| Crystal | System | Method | Remark | ΔE$_{seg}$ of the lowest-energy segregation site vs. the most stable bulk Rh site (negative = favourable) [eV] |
|---|---|---|---|---|
| Ru at the Σ11 [1$\bar{1}$0] symmetric tilt grain boundary with (113) boundary plane in fcc Rh | 1.19 solute atoms per nm² | PBEsol | the same calculation in r2SCAN missed its lab check; the solute's site lies off the boundary plane | -0.01 |